First-principles data

formula  symmetry  system  theory  remark  result
zinc blende gallium arsenide  -  defect pair of interstitial hydrogen and a gallium monovacancy, q = 0, S = 1, approx. Cs point group  HSE06  the ground state is unsure  net spin on all the As atoms 1.69 electrons; net spin on all the Ga atoms 0.27 electrons; net spin on all the H atoms 0.04 electrons
α-quartz silica  P3_221  defect pair of interstitial hydrogen and arsenic on the silicon site, q = +1, S = 1/2, approximately C1 symmetry  r2SCAN on HSE06 geometries  this charge is never the stable one  net spin on all the As atoms 0.39 electrons; net spin on all the H atoms 0.01 electrons; net spin on all the O atoms 0.59 electrons; net spin on all the Si atoms 0.01 electrons